Calculated properties

Formula, Space group, Case, Method, Remark, Surface energy [J/m2]
Mn₄Fe₂Ga₃, "I4/mmm, tetragonal", (105) surface, DFT (r2SCAN), -, 1.44
K₃BP₂, "C2/c, monoclinic", (11-1) surface, DFT (r2SCAN), -, 0.25
Mg₂CdIn₅, "Pbam, orthorhombic", (001) surface, DFT (r2SCAN), -, 0.53
ThCo₂B₂, "I4/mmm, tetragonal", "(001) surface, no spin", DFT (r2SCAN), -, 1.98
Hf₆N₅, "C2/m, monoclinic", (10-1) surface, DFT-PBEsol, -, 1.76
LiCo₆Ge₆, "P6/mmm, hexagonal", (20-21) surface, DFT (r2SCAN), -, 1.61
Co2B, I4/mcm, (001) surface, DFT (r2SCAN), -, 2.79
Ba2CaCu2HgO6, P4/mmm, (102) surface, DFT (r2SCAN), may be polar, 0.87
Zn₂TiO₄, "C2/m, monoclinic", (11-1) surface, DFT (r2SCAN), -, 0.88
NaNiIO6, P312, "(10-11) surface, no spin", r2SCAN+U, may be polar, 0.71
Fe₉ZnGe₂, "P4/mmm, tetragonal", (001) surface, DFT (r2SCAN), -, 2.04
Ag₂Se₃, "Fdd2, orthorhombic", (010) surface, r2SCAN+rVV10, -, 0.35
NiAs-type ScTe, "P6₃/mmc, hexagonal", (10-10) surface, DFT (r2SCAN), -, 0.64
As₂S₅, "Fdd2, orthorhombic", (001) surface, r2SCAN+rVV10, may be polar, 0.29
Sc₅In₂O₂, "Imma, orthorhombic", (011) surface, DFT (r2SCAN), -, 1.01
Ti₈ON₃, "Cmmm, orthorhombic", (112) surface, DFT (r2SCAN), -, 2.59
Sr₅Rh₆O₁₈, "Im-3, cubic", (110) surface, DFT (r2SCAN), -, 0.81
AlOF, "Pnma, orthorhombic", (001) surface, r2SCAN+rVV10, -, 1.49
BaSiP₂, "C2/c, monoclinic", (11-2) surface, DFT (r2SCAN), -, 0.72
La₂Pd₃Si, "R-3m, rhombohedral", (10-11) surface, DFT (r2SCAN), -, 1.02
HfHg₆, "P4/mmm, tetragonal", (102) surface, DFT (r2SCAN), perhaps lowered by a distortion, 0.42
Mn3Co8Si5, Pm-3m, (210) surface, DFT (r2SCAN), -, 2.51
KCrSnS₄, "Pm, monoclinic", (001) surface, DFT (r2SCAN), may be polar, 0.74
HfZr₂C₃, "P-3m1, trigonal", (10-12) surface, DFT (r2SCAN), -, 1.77
PaCl₅, "C2/c, monoclinic", (110) surface, r2SCAN+rVV10, -, 0.08
Co₄Be₃B, "P4/mmm, tetragonal", (104) surface, DFT-PBEsol, -, 2.97
CrN2, P63/mmc, "(10-14) surface, no spin", DFT (r2SCAN), -, 2.81
Nb₂CuAl₃, "P4₃32, cubic", (211) surface, DFT (r2SCAN), -, 2.34
Ag₂CdGeTe₂Se₂, "C2, monoclinic", (310) surface, r2SCAN+rVV10, -, 0.41
Mg₄CuIn, "I422, tetragonal", (100) surface, DFT (r2SCAN), -, 0.70
Mn₆Si₂B, "P-62m, hexagonal", (11-20) surface, DFT (r2SCAN), -, 1.94
Sc₂TaOs₃, "Cmmm, orthorhombic", (021) surface, DFT (r2SCAN), -, 2.85